First-principles data

compound, symmetry, method, plasma frequency ω_p [eV], "v_F,rms [×10⁵ m/s]", ρλ [×10⁻¹⁶ Ω m²], lowest Drude plasma frequency [eV], maximum plasma frequency [eV], resistivity × MFP along the best axis [×10⁻¹⁶ Ω m²]
Sr2LaGa4, Immm, r²SCAN, 2.35, 3.33, 31.2, 1.18, 2.95, 21.3
GdLaSi₃Zn₆, P6̄, r²SCAN, 1.58, 3.63, 80.1, 1.45, 1.82, 64.9
Nb4Sn2C, Pbam, r²SCAN, 2.74, 3.28, 23.5, 2.30, 3.00, 19.4
Fe₄HfP₂, P4₂/mnm, r²SCAN, 3.26, 3.05, 16.4, 2.97, 3.77, 13.0